Compound	Symmetry	System	Functional	Remark	A_iso(⁵¹V) [MHz]	Dipolar ⁵¹V hyperfine coupling T (A∥ = a_iso + 2T) [MHz]
4H-SiC	P63mc, #186	hydrogen in an interstitial position neighboring vanadium incorporated on the silicon sublattice, 4H polytype, charge -2, spin 1, on the quasi-cubic site of Si, about Cs symmetry, nucleus: V with 1 H at 1.70 Å and 4 C at 2.05 to 2.10 Å, part of the defect and with the most spin	DFT-HSE06	transition-metal guests' couplings missed their lab check; the orbital term is left out, and may be large	-75.0	9.51